Computed values

Crystal & Space group & System & Method & Remark & Result \\
\hline
zinc blende gallium arsenide & F-43m & defect pair of As on the Ga site and Be incorporated on the Ga sublattice, charge +1, atom: Be with 4 As at 2.27 to 2.34 Å, part of the defect & PBEsol ΔSCF on r²SCAN geometries & such values missed their lab check, which had only other elements; one k-point can split like atoms by about 0.3 eV; less sure, as charge may have moved towards the hole & core-level Be 1s binding-energy shift (relative to Be on Ga's site at charge -1) 0.50 eV \\
4H-SiC & P63mc & Be on Si's site next to P on Si's site, 4H polytype, charge -1, on the Si site with 4 C at 1.88 to 1.89 Å and the Si site with 4 C at 1.89 to 1.90 Å, atom: Be with 4 C at 1.87 to 1.97 Å, part of the defect & PBEsol ΔSCF on r²SCAN geometries & such values missed their lab check, which had only other elements & core-level Be 1s binding-energy shift (relative to Be on Si's site at charge -2) 0.47 eV \\
wurtzite beryllium oxide & P6_3mc & defect pair of a vacancy on the O sublattice and an interstitial H atom, charge +1, atom: Be with 3 O at 1.58 Å, 1.9 Å from the defect & HSE06 ΔSCF on r²SCAN geometries & such values missed their lab check, which had only other elements; the H fills the vacancy & core-level Be 1s binding-energy shift (relative to the perfect crystal) 1.13 eV \\
zinc blende aluminum arsenide & - & defect pair of Be incorporated on the Al sublattice and O incorporated on the As sublattice, charge 0, atom: Be with 3 As at 2.21 Å, part of the defect & r²SCAN ΔSCF & such values missed their lab check, which had only other elements; one k-point can split like atoms by about 0.3 eV & core-level Be 1s binding-energy shift (relative to Be on Al's site at charge -1) 0.79 eV \\
cubic diamond (carbon) & - & defect pair of an As substitutional and a Be substitutional, charge +1, atom: Be with 6 C at 1.64 to 1.95 Å and 1 As at 1.97 Å, part of the defect & r²SCAN ΔSCF & such values missed their lab check, which had only other elements; one k-point can split like atoms by about 0.3 eV & core-level Be 1s binding-energy shift (relative to Be on C's site at charge -2) 7.89 eV \\